Simulation summary

Task: estimate the transition-state theory on HSE06-D3(BJ)//r2SCAN+rVV10 result for the etch step (*O)(*Si)(*SiF)SiF + HF(g) → (*O)(*Si)SiF2 + *SiHF (HF breaking the Si-Si dimer bond; O inserted in one of its back bonds) on Si(100)-2×1 with the dangling bond of every dimer atom saturated by one F (periodic slab with a lateral area of 1.18 nm²) (remark: r2SCAN+rVV10 missed its lab check on barriers).
Answer: log₁₀[r(1 Torr, 25 °C)/s⁻¹] for reaction from the gas phase (r per free site) -18.7, log₁₀[r(1 Torr, 250 °C)/s⁻¹] for reaction from the gas phase (r per free site) -9.3, log₁₀[r(1 Torr, 600 °C)/s⁻¹] for reaction from the gas phase (r per free site) -4.2, log10 of the rate constant in s⁻¹ for passage from the adsorbed state through the TS at 25 °C -13.8, log10 of the rate constant in s⁻¹ for passage from the adsorbed state through the TS at 250 °C -2.8 and log10 of the rate constant in s⁻¹ for passage from the adsorbed state through the TS at 600 °C 3.0

Q: What does rev-vdW-DF2 give for NH2 adsorbed on Ir(111) precovered with 5.8 NH per nm² (1.03 nm² cell) (remark: this method missed its lab check on clean surfaces)?
A: The formation energy with NH$_3$(g) and H$_2$(g) as reference states is 0.17 eV and the ΔΔE_ads vs. clean surface (positive = weaker binding) is 0.67 eV.

Q: What does harmonic transition-state theory on r2SCAN+rVV10//rev-vdW-DF2 give for the reaction RuO(dmbd)* → RuO* + dmbd* on Ru(0001) (dmbd: 2,3-dimethylbutadiene) (remark: the same calculation in rev-vdW-DF2 missed its lab check on barriers; the barrier may be too low, as DFT didn't follow the whole path; DFT didn't follow the whole path; an earlier saddle may be higher)?
A: The log10 of the forward rate coefficient in s⁻¹ at 200 °C is 4.4, the log10 of the forward rate coefficient in s⁻¹ at 300 °C is 5.6, the log10 of the forward rate coefficient in s⁻¹ at 400 °C is 6.5 and the common logarithm of the rate constant of the back reaction in s⁻¹ per site, at 300 °C and unit coverages is 3.6.

Q: What does r2SCAN+rVV10 give for tetrakis(dimethylamido)molybdenum adsorbed on a full inhibitor layer of aniline (bound by aniline → C6H6N* + ½ H2; 2.0 per nm²) on bare W(110) (1.48 nm² cell) (remark: not checked against measurements)?
A: The adsorption energy of the intact molecule, negative when bound is -0.95 eV.

Q: What does PBEsol give for polar orthorhombic HfO$_2$ (space group Pca2₁) (in-plane cell vectors of the polar phase's (111) plane scaled by -1% biaxial strain, own orientation of lowest energy) (remark: not checked against measurements)?
A: The pseudocubic short-axis length is 4.999 Å, the intermediate pseudocubic lattice constant is 5.025 Å and the max(a$_{pc}$, b$_{pc}$, c$_{pc}$) is 5.205 Å.

Q: What does transition-state theory on rev-vdW-DF2//r2SCAN+rVV10 give for the reaction O-H* + Zr(NMe2)4 → O-Zr(NMe2)3* + HNMe2 (Zr(NMe2)4 = tetrakis(dimethylamido)zirconium) at a full inhibitor layer of bis(dimethylamino)dimethylsilane (bound by SiMe2(NMe2)2 + H* → SiC4H12N* + C2H7N; 2.1 per nm²), less one molecule per cell, on amorphous SiO$_2$ with 4.1 OH/nm² (1.45 nm² periodic slab, gas held at 10 Pa) (remark: not checked against measurements; an upper limit; one patch of a glass that a learned potential made; the reference layer relaxed to a lower form; the slab has a lower form; with estimated vibrations)?
A: The E$_a$ for desorption of the gaseous product (Arrhenius, 250 °C) is 0.46 eV, the base-10 logarithm of the product desorption rate constant in s⁻¹ at 250 °C is 13.0 and the log10 of the fraction of impinging molecules that react at 250 °C is 0.0.

Q: What does r2SCAN+rVV10 with PBEsol's Born charges and ε∞ give for PbTiO$_3$ in its perovskite form ((001) epilayer, biaxial strain -1%, SG P4mm, pseudocubic a ≤ b, single domain, T = 0 K, const. strain) (remark: this method missed its lab check; functionals give different space groups; the cell is polar, so this may be a frozen ferroelectric's response)?
A: The large-signal out-of-plane permittivity over ±1 MV/cm is 29.8, the P$_{ind}$ normal to the film (E = 1 MV/cm, stiffer sense) is 2.47 μC cm⁻² and the stored energy density U (E = 1 MV/cm, out of plane, stiffer polarity) is 1.21 J/cm³.

Q: What does transition-state theory on r2SCAN+rVV10 give for the reaction SiHCl3(g) → SiHCl2* + Cl* (dissociative adsorption) at two bonded surface atoms (bare Ge and bare Ge) on H/Si(110) surface, H-covered everywhere but the reaction site (1.25 nm² slab cell) (remark: this method missed its lab check on barriers)?
A: The common logarithm of the rate constant in s⁻¹ for the adsorbed reactant to cross the barrier at 800 °C is 9.7 and the common logarithm of the rate constant in s⁻¹ for the adsorbed reactant to cross the barrier at 1000 °C is 10.0.

Task: estimate the PBE0-D3(BJ)/SMD//B3LYP-D4 result for the breaking of the silicon–silicon bond in SiH$_2$(OH)-Si(SiH$_3$)(GeH$_3$)$_2$ (a molecular model of SiGe) by the OH⁻ ion in water (adduct-free direct pathway, 1 M etchant, 3 added explicit waters) (remark: this method missed its lab check; the change with temperature is unreliable).
Answer: base-10 logarithm of the per-bond Eyring rate in s⁻¹ at 80 °C and an etchant concentration of 1 mol L⁻¹ 1.9

Task: estimate the PW6B95-D3(BJ)//ωB97X-D3(BJ) result for the gas-phase reaction Ti(N(CH3)2)4 + cyclo[NHSiH2NHSiH2] → Ti(cyclo[NSiH2NHSiH2])(N(CH3)2)3 + HN(CH3)2 (second reactant: a molecular model of a silazane ring of two Si; surface modeled: silicon nitride) (remark: not checked against measurements; a structure keeps a stray imaginary mode).
Answer: heat of reaction ΔH at 298 K -30.4 kJ mol⁻¹

Q: What does r2SCAN give for an O atom (bonded to 4 In; 3.42 Å from the defect) at an O vacancy (charge +2; the missing O was bonded to 3 In and 1 Zn; nearest metals In at 2.4 Å, In at 2.6 Å, Zn at 2.6 Å, In at 2.7 Å and In at 3.3 Å) in amorphous In-Ga-Zn-O (In:Ga:Zn = 4:1:1) (remark: such values missed their lab check; a learned potential made the glass)?
A: The ¹⁷O C_Q is 1.77 MHz and the quadrupole asymmetry parameter η is 0.74.

Q: What does RPBE ΔSCF on r2SCAN+rVV10 geometries give for a C atom (in C12H13Ru; bonded to 2 H and 2 C; one of 2 alike) of reacted (benzene)(1,3-cyclohexadiene)ruthenium (split into C12H13Ru (on Al and Ru) and H (on Ru)) on bare RuAl (110) substrate (coverage 1.00 × 10¹⁴ cm⁻²) (remark: its lab check passed, but had no case like this; other products may be lower; the hole is probably overscreened in this small cell; a charge-transfer final state, so the main line may lie higher)?
A: The C 1s binding energy (referenced to the Fermi level, calibrated to one measured line) is 285.28 eV.

Task: estimate the HSE06 (partly with r2SCAN force constants) + T-matrix and Boltzmann transport result for $\mathrm{Na_{Ga}}$ in GaAs (gallium(III) arsenide) (1×10²⁰ cm⁻³ of defects in the -2 charge state, neglecting phonon-carrier scattering) (remark: the same calculation in r2SCAN missed its lab check on dopants that give free carriers; the defect's scattering is probably a little low).
Answer: κ$_{lat}$ at 300 K with the defect modeled as a pure force-constant perturbation 20.2 W m-1 K-1

Task: estimate the r2SCAN + spin-orbit coupling result for TaPt2 (Cmcm) (r2SCAN structure, axes c < b < a).
Answer: ballistic conductance per unit area across the (001) plane 0.511 ×10¹⁵ S/m², ballistic conductance per unit area across the (100) plane 0.378 ×10¹⁵ S/m², ballistic conductance per unit area across the (010) plane 0.470 ×10¹⁵ S/m², ballistic conductance per unit area across the (110) plane 0.461 ×10¹⁵ S/m², ballistic conductance per unit area across the (101) plane 0.488 ×10¹⁵ S/m² and ballistic conductance per unit area across the (011) plane 0.455 ×10¹⁵ S/m²

Q: What does r2SCAN give for a primary knock-on nitrogen atom in AlN (aluminum nitride) (P6$_3$mc, #186) (wurtzite, PKA bonded to 4 Al, 192-atom supercell at 0 K, recoil direction [-0.79 -0.21 1 -0.34], 40° from the direction to a bonded neighbor, impact parameter 1.2 Å with the Al atom 1.5 Å ahead, single trajectory at a PKA energy of 29.7 eV) (remark: not checked against measurements)?
A: The E$_{stored}$ (relaxed defect configuration) is 9.41 eV.

Task: estimate the transition-state theory on ωB97M-V//r2SCAN+rVV10 result for the reaction HfCp2Cl2 → HfC10H10Cl* + Cl* (HfCp2Cl2 = dichlorobis(cyclopentadienyl)hafnium) on amorphous Ta2O5 with 4.7 OH per nm² (1.27 nm² cell, gas at 10 Pa) (remark: r2SCAN+rVV10 missed its lab check on sticking probabilities; one patch of a glass that a learned potential made; the slab has a lower form; with estimated vibrations).
Answer: log10 of the forward rate constant from the adsorbed state (s⁻¹) at 250 °C 4.9

Task: estimate the LAK ΔSCF on r2SCAN geometries result for a Ga atom (with a share of the trapped electrons; neighbours O at 1.82, 1.84 and 1.86 Å; nearest metal Ga at 2.37 Å; 1.73 Å from the defect) at an O vacancy (charge 0; the missing O was bonded to 3 Ga; nearest metals Ga at 1.7 Å, Ga at 1.9 Å, Ga at 2.4 Å, Ga at 2.8 Å and Zn at 3.3 Å) in a-InGaZnO$_4$ (cooling rate 3 K/ps) (remark: not checked against measurements; a learned potential made the glass).
Answer: Ga 2p binding energy relative to the average for gallium in the defect-free film -0.61 eV

Q: What does LAK ΔSCF on r2SCAN geometries give for a Zn atom (neighbours O at 1.91, 1.97, 2.00 and 2.07 Å; nearest metal Ga at 3.11 Å; 2.37 Å from the defect) at interstitial H (charge +1; as a hydroxyl; nearest metals Zn at 2.4 Å, Zn at 2.4 Å, In at 2.7 Å, In at 3.4 Å and Ga at 3.5 Å) in amorphous In-Ga-Zn oxide (In:Ga:Zn = 2:2:1) (remark: not checked against measurements; a learned potential made the glass; without the cell's charged background, about 0.2 eV higher per unit of positive charge)?
A: The Zn 2p binding energy relative to the average for zinc in the defect-free film is 0.29 eV.

Task: estimate the r2SCAN result for an O atom (bonded to 3 In and 1 Zn; 2.55 Å from the defect) at interstitial H (charge +1; as a hydroxyl; nearest metals In at 2.5 Å, In at 2.7 Å, In at 2.7 Å, In at 2.9 Å and Ga at 2.9 Å) in amorphous In-Ga-Zn-O (In:Ga:Zn = 3:2:1) (remark: not checked against measurements; a learned potential made the glass; without the cell's charged background, about 0.2 eV higher per unit of positive charge; with the core hole its sign may differ).
Answer: O 1s binding energy shift in the initial-state approximation, relative to the O mean in the pristine film -0.08 eV and O 1s binding energy shift in the initial-state approximation, relative to the same atom without the defect 0.01 eV

Task: estimate the TASK result for interstitial H near the interface of pseudomorphic Si on Si0.75Ge0.25(001) (8.2 Å into the Si$_{0.75}$Ge$_{0.25}$ from interface 1, 2 Si neighbours at charge +1, 1 Si at charge -1) (remark: one site in one model; shallow levels aren't counted).
Answer: equilibrium charge state with E$_F$ = E$_{VBM}$ of Si$_{0.75}$Ge$_{0.25}$ 1 e and lowest-energy charge state with the Fermi level at the Si$_{0.75}$Ge$_{0.25}$ CBM -1 e

Task: estimate the r2SCAN result for F at the Σ7 (321)[-111] symmetric tilt grain boundary in bcc Mo (most stable interstitial site, one solute atom per 0.93 nm²) (remark: this method missed its lab check).
Answer: energy of the segregated solute minus that of the solute on a substitutional site in bulk Mo -2.70 eV

Task: estimate the ωB97M-V//ωB97X-D3(BJ) result for gaseous Ge(OMe)3 (name: trimethoxogermanium).
Answer: energy change of the cation on relaxation from the neutral geometry -1.26 eV and energy change of the anion on relaxation from the neutral geometry -0.97 eV

Q: What does HSE06-D3(BJ)//r2SCAN+rVV10 give for the reaction Al(acac)2* + F* + Hacac(g) → Al(acac)3* + HF(g) at a top Al atom (originally bonded to 3 F and 3 O) on fluorinated α-Al2O3(0001), with 10.2 F per nm² (in a rebuilt form of the surface, 1.37 nm² cell) (remark: not checked against measurements; a state may be metastable; crowded by its periodic images; the starting site has a lower form; the surface has many rebuilt forms, and lower ones may exist)?
A: The ΔE$_{uptake}$ of the ligand is 0.16 eV.

Q: What does r2SCAN on HSE06 geometries give for $\mathrm{H_{i}}$ in ordered Hf$_{0.5}$Zr$_{0.5}$O$_2$ (Pc, #7) (polar orthorhombic phase, Hf and Zr in alternate (001) planes, charge 0, spin 1/2, about C1 symmetry, nucleus: Hf with 7 O at 2.04 to 2.31 Å and 1 H at 2.41 Å, 3.37 Å from the atom with the most spin) (remark: this charge is never the stable one)?
A: The net spin within the atom's Voronoi cell is 0.039 electrons.

Q: What does PBE0-D3(BJ) give for the gas-phase reaction SnMe3(GeH3) → SnMe3 + GeH3?
A: The BDE at 298 K is 267.2 kJ mol⁻¹ and the entropy change of the reaction at 298 K and 1 bar is 161 J/(mol K).

Task: estimate the ωB97M-V/SMD//B3LYP-D4 result for the sixth transition state in the aqueous cleavage of the Si-N bond of Si(NH2)2F-NHSiH3 (a cluster model of silicon nitride) by acid hydrolysis with H3O⁺ (6 further explicit waters, etchant at 1 mol/L, associative path; at this point: 2 H transfers).
Answer: Si–N(leaving group) Wiberg bond index 0.59, intrinsic atomic orbital (IAO) charge on the Si center 1.80 e and q$_{IAO}$(leaving N) -1.12 e

Task: estimate the B3LYP-D4/C-PCM result for the transition state in the aqueous cleavage of the Ge-H bond of Ge(SiH3)2F-H (a cluster model of SiGe) by HF2⁻ (3 further explicit waters, etchant at 1 mol/L, direct path with no adduct; at this point: 2 Ge-F bonds form, Ge-H breaks and H transfer).
Answer: Ge–H distance to the leaving group 1.896 Å and magnitude of the imaginary wavenumber 337 1/cm

Q: What does r2SCAN+rVV10 give for TaCl$_5$ on clean NiSi(010) (Pnma setting, b the shortest axis) (molecularly adsorbed at 0.89 per nm²) (remark: not checked against measurements; the thin slab distorts; the surface is metastable, as it has a lower form; at best metastable, as a reacted form is lower in r2SCAN+rVV10)?
A: The ΔE$_{ads}$ (negative means binding) is -2.35 eV.

Q: What does r2SCAN + Landauer transport give for high-Σ asymmetric grain boundary in fcc Cu (Σ75, 52.2°, planes (3 -4 0)/(2 -11 10)) with interstitial O (site ranked 87 of 96 by stability with a machine-learned interatomic potential (1 = most stable), 1.04 solute atoms/nm²) (remark: this method missed its lab check on pure metals' clean boundaries)?
A: The solute-induced increase in specific grain boundary resistance is 0.112 fΩ m², the specific resistance (resistance × area) is 0.308 fΩ m², the 1 − T̄ (T̄ = mean electron transmission probability) is 26.5 % and the area-normalised Landauer conductance, G/A is 0.8589 ×10¹⁵ S/m².

Q: What does rev-vdW-DF2 give for an adlayer of TiCp on Al-terminated Al3Ti(110) (simulation cell of 1.4 nm² in the surface plane) (remark: not checked against measurements)?
A: The average formation energy per adsorbed species at 0.7 per square nanometre, referred to solid titanium and the gases CH$_4$ and H$_2$ is 3.97 eV, the average formation energy per adsorbed species at 2.1 per square nanometre, referred to solid titanium and the gases CH$_4$ and H$_2$ is 3.98 eV, the average formation energy per adsorbed species at 2.9 per square nanometre, referred to solid titanium and the gases CH$_4$ and H$_2$ is 3.98 eV and the average formation energy per adsorbed species at 3.6 per square nanometre, referred to solid titanium and the gases CH$_4$ and H$_2$ is 4.18 eV.

Q: What does r2SCAN give for an In atom (neighbours O at 2.06, 2.14, 2.20 and 2.21 Å; nearest metal Ga at 2.97 Å; 1.89 Å from the defect) with the most spin in its sphere at an O vacancy (charge +1; the missing O was bonded to 1 In and 2 Ga; nearest metals Ga at 1.8 Å, In at 1.9 Å, Ga at 2.9 Å, In at 3.0 Å and Zn at 3.3 Å) in amorphous In-Ga-Zn-O (In:Ga:Zn = 4:2:3) (remark: a learned potential made the glass; this form is never the stable one in HSE06)?
A: The spin-up minus spin-down s-electron count in the atomic PAW sphere is 0.091 electrons, the on-site p spin magnetisation within the PAW radius is 0.073 electrons and the atomic d spin population ρ$_d$ within the PAW radius is 0.007 electrons.

Task: estimate the TASK result for a silicon vacancy (V_Si) in the vicinity of the Si(110)-SiO$_2$ interface (6.7 Å into the Si from interface 1, Si coordination 4) (remark: one site in one model; one charge is only metastable; the same calculation in HSE06 missed its lab check).
Answer: trap energy E$_T$ − E$_V$ for the +1/0 transition, referenced to the Si valence band -0.10 eV